Computed values

compound	symmetry	system	method	remark	result
orthorhombic BiRhTe(100) surface	Pca2₁, No. 29	-	r2SCAN+rVV10	-	work function 4.63 eV
monoclinic Zr₂ZnAs	P2₁/m, No. 11	-	DFT-r2SCAN	-	volume 18.6 Å³/atom
CaIr2Al10	Cmcm	(010) surface	DFT-r2SCAN	-	work function 4.57 eV
orthorhombic Ca₂NiPd₂	Cmce, No. 64	-	DFT-r2SCAN	-	bulk modulus 78 GPa
tetragonal CuGaSiSe₄	I-4, No. 82	-	MPB, on r2SCAN with the gap of HSE06	-	least pitch of two waveguides at 1550 nm 1439 nm
Ba3ZnGa	Cmcm	-	r2SCAN+rVV10	-	bulk modulus 17 GPa
Na2Sr2Ag15	R-3m	(0001) surface	DFT-r2SCAN	-	surface energy 0.74 J/m2
tetragonal BeCdSn₂P₄	I-4, No. 82	-	at 0 K, r2SCAN	-	largest clamped Pockels coefficient r 2.23 pm/V; clamped n³r over the permittivity along the field in the best direction 5.86 pm/V; largest clamped n³r 74.4 pm/V
hexagonal HfTaPt₆	P6₃/mmc, No. 194	-	DFT-r2SCAN	-	density 20.05 g/cm³; energy above competing phases 28 meV/atom; cohesive energy 6.98 eV/atom; states at Fermi level 0.37 per eV per atom
Th3Pt	Cmcm	-	DFT-r2SCAN	-	formation energy -0.66 eV/atom
R-niobium(V) oxide	-	temperature: 80	DFT-r2SCAN	-	lattice thermal conductivity along c at 80 K by the Boltzmann equation in r2SCAN 57.83 W/(m K)
CaSc2Te4	P2/m	-	r2SCAN+rVV10	-	net magnetic moment 0.00 μB/atom
tetragonal Y₂Be₂SiO₇	P-42₁m, No. 113	-	DFT-r2SCAN	-	electronic permittivity by r2SCAN 3.39
monoclinic Mg₂CoNb₂O₈	C2/c, No. 15	-	r2SCAN+U	without LO-TO splitting	highest zone-center phonon frequency 857 cm-1
rhombohedral ThNbC₂	R-3m, No. 166	-	DFT-r2SCAN	-	logarithmic mean energy of the phonons that couple in r2SCAN 22.1 meV; London penetration depth without defects in r2SCAN 54 nm; coherence length without defects in r2SCAN 50 nm; spread of the superconducting gap over the Fermi surface in r2SCAN 29 %; product of λ and the phonons' mean square energy in r2SCAN 1036 meV²; thermodynamic critical field at 0 K 94 mT
cubic YMgZn₂	Fm-3m, No. 225	-	DFT-r2SCAN	-	formation energy -0.37 eV/atom